r2SCAN meta-GGA gives MnZnSc$_{4}$Se$_{8}$ [F$\bar{4}$3m, cubic] an electron band mass of 0.24 m0.

rVV10 predicts that Ca$_{6}$SO$_{2}$Br$_{6}$ [P$\bar{3}$1m, trigonal] (on the lattice of Ca6SO2Cl6) has an electron band mass of 0.69 m0.

HSE06 hybrid DFT predicts that C$_{14}$H$_{18}$Br$_{2}$At$_{2}$N$_{2}$ [P$\bar{1}$, triclinic] (at 3 GPa) (remark: doubtful: the cell isn't fully relaxed) has an electron band mass of 4.08 m0.

HISS gives Ag$_{2}$HgSnSTe$_{3}$ [Cc, monoclinic] an electron band mass of 0.09 m0.

HSE06 hybrid DFT gives Ca2ScBiO6 [R-3] an electron band mass of 0.73 m0.

rVV10 gives Mn$_{2}$GeCl$_{6}$ [C2/m, monoclinic] (on the lattice of Mn2GeBr6) (remark: doubtful) an electron band mass of 2.80 m0.

DFT (PBEsol) predicts that orthorhombic Cu2ZnTiS2Se2 [Fmm2, no. 42] has an electron band mass of 1.11 m0.

HSE06 hybrid DFT predicts that Mg$_{4}$ZnCdO$_{6}$ [C2, monoclinic] (+1% uniaxial strain along [010]) has an electron band mass of 0.30 m0.